[r²SCAN] a-InGaZnO4 (cooling rate 3 K/ps), O atom (neighbours Ga at 1.83 Å (which has 4 O), Zn at 1.89 Å (3 O), Zn at 1.97 Å (4 O); 2.54 Å from the defect) at an O vacancy holding one H (charge -1; as H on metal; the missing O was bonded to 1 Ga and 2 Zn; nearest metals Ga at 1.8 Å, Zn at 2.0 Å, Zn at 2.7 Å, Ga at 3.0 Å and Ga at 3.3 Å) (remark: not checked against measurements; a learned potential made the glass; metals trap two of the electrons, and in HSE06 such forms are almost never as stable as charge +1; includes a lasting rearrangement of the glass; without the cell's charged background, about 0.2 eV higher per unit of positive charge; with the core hole its sign may differ): initial-state O 1s binding-energy shift (relative to its element's mean in the defect-free film) = -0.38 eV, initial-state O 1s binding-energy shift (relative to the same atom without the defect) = -1.09 eV